{"compound": "lattice diffusion of Ar in fcc Rh", "method": "PBEsol", "remark": "the same calculation in r2SCAN missed its lab check", "activation energy including any defect formation [eV]": 3.10}
{"compound": "diffusion of germanium in bulk ruthenium", "method": "r2SCAN", "remark": "this method missed its lab check", "activation energy including any defect formation [eV]": 4.45}
{"compound": "Co diffusion along the coincidence interface of Rh(111) with β-Si3N4(0001)", "system": "25:3 lattice match, 30° rotation, strains of 2% and 2% in Si3N4", "method": "PBEsol", "remark": "the same calculation in r2SCAN missed its lab check; an idealized interface", "activation energy including any defect formation (along [-101]) [eV]": 2.67, "activation energy including any defect formation (along [1-21]) [eV]": 2.67, "activation energy in the easiest direction minus the bulk's [eV]": -1.12, "activation energy in the easiest direction minus the bulk's, plus the segregation energy [eV]": -1.39}
{"compound": "chlorine grain-boundary diffusion along the CSL Σ5 (310)[001] symmetric tilt boundary in face-centred cubic copper", "method": "RPBE", "remark": "the same calculation in r2SCAN missed its lab check", "activation energy including any defect formation (along [001]) [eV]": 0.93, "activation energy including any defect formation (along [1-30]) [eV]": 1.22, "activation energy in the easiest direction minus the bulk's [eV]": -0.31, "activation energy in the easiest direction minus the bulk's, plus the segregation energy [eV]": -1.47}